We ran GGA-PBEsol on monoclinic Hg11BiTe12 [C2, monoclinic] and found that its lattice constant a is 15.33 Å, its lattice constant b is 8.881 Å and its lattice constant c is 10.46 Å. When Bi substituting for Nb in HfNbTe4 [P-3m1] (1 in 4) is calculated with HSE06+D3(BJ) (remark: doubtful: it includes the strain energy of another functional's geometry), the substitution energy is 1.80 eV. When a neutral W vacancy defect in rhombohedral WMo5N6 [R32, rhombohedral] (48-atom host supercell) is calculated with r²SCAN, the density of states within about 0.4 eV of the Fermi level is 0.488 states/eV per atom. When a Sr substitutional on Ti in tetragonal TiS2 [I41/amd, tetragonal] (substituted fraction x = 1/8) is calculated with GGA-PBEsol (remark: doubtful), the net spin moment of the cell is 0.483 μB and the largest spin moment on one atom is 0.048 μB. When the (010) surface of LaAsS [Pnma] (9.8 Å film) is calculated with TASK (remark: doubtful), the work function is 3.79 eV. We ran PET-MAD-S 1.6 (machine-learned potential) on a neutral C interstitial in orthorhombic Nb13Au3 [Pmmm, orthorhombic] (Nb-rich case, periodic cell with 32 atoms) and found that its defect formation energy is -0.08 eV. We ran GGA-PBEsol on a neutral Sr vacancy defect in rhombohedral Sr2Pt6BP [R-3m, rhombohedral] (30-atom host supercell) and found that its density of states within about 0.4 eV of the Fermi level is 0.333 states/eV per atom. When tetragonal CuAgMnSiS4 [I-4, tetragonal] is calculated with SevenNet-0 (machine-learned potential), the volume is 20.0 Å³/atom. We ran rVV10 on a sheet of HfTaTi2Se8 [Cm] (2 layers) and found that its cleavage energy is 0.45 J/m2. When the (010) surface of Cd3Zn2SeTe4 [Imm2] (8.8 Å film) is calculated with WC, the electron affinity is 3.75 eV. We ran r²SCAN on orthorhombic Pt5Cu7 [Cmmm, orthorhombic] and found that its density of states within about 0.4 eV of the Fermi level is 0.597 states/eV per atom. We ran LDA on the (110) tetragonal V4W3Mn surface [P4/mmm, tetragonal] (t_film = 6.4 Å) and found that its work function is 4.67 eV. We ran PET-OMat-S (machine-learned potential) on Ni4Co8Pd3Pt [P3m1] and found that its elastic constant C44 is 67.16 GPa, its highest zone-centre vibration of the computed cell is 300.5 cm⁻¹, its energy of mixing from NiCo2Pd and NiCo2Pt in the P3m1 structure is -1.261 meV/atom, its Poisson's ratio (Hill average) is 0.306, its longitudinal speed of sound in a polycrystal is 5.388 km/s and its transverse speed of sound in a polycrystal is 2.847 km/s. We ran SevenNet-0 (machine-learned potential) on orthorhombic Ni3CN [Cmcm, orthorhombic] and found that its bulk modulus is 257 GPa. We ran GGA-PBEsol on orthorhombic La5GdPtMg2 [Amm2, orthorhombic] and found that its net moment is 0.84 μB/atom. We ran GGA-PBEsol on rhombohedral NiAgCu2 [R-3m, rhombohedral] and found that its elastic Debye temperature is 348.4 K. When a neutral O interstitial in tetragonal Ca4MgAg3 [P4/mmm, tetragonal] (vs. pure elements, 32 atoms/cell) is calculated with MACE-MPA-0 (machine-learned potential), the defect formation energy is -4.71 eV. We ran MGGAC on monoclinic CaTi2WO8 [C2/m, monoclinic] and found that its hole mass (harmonic mean over directions) is 2.099 m_e. We ran rev-vdW-DF2 on a neutral N interstitial in TiAl7 [P2/m] (32-atom cell) and found that its density of states within about 0.4 eV of the Fermi level is 0.477 states/eV per atom. We ran GGA-PBEsol on tetragonal Tl4InBr5 [I4/m, tetragonal] and found that its calculated band gap is 1.48 eV. When a Cd substitutional on Ga (site 3 of 5) in monoclinic Ga5P4Sb [Cm, monoclinic] (substituted fraction x = 1/15) is calculated with GGA-PBEsol, the calculated widest gap near the Fermi level is 0.234 eV and the calculated gap between filled and empty levels is 0.000 eV. When monoclinic Sc2Ag6As4O15N [Cm, monoclinic] is calculated with r²SCAN, the largest spin moment on one atom is 0.632 μB. We ran r²SCAN-L on a neutral Au vacancy defect in cubic Ca3LaAu4 [Im-3m, cubic] (vs. pure elements, 32 atoms/cell) (remark: doubtful: it includes the strain energy of another functional's geometry) and found that its defect formation energy is 1.58 eV. When the (110) tetragonal CoPt4Ni surface [P4/mmm, tetragonal] (t_film = 5.7 Å) is calculated with GGA-PBEsol, the surface energy is 2.48 J/m2.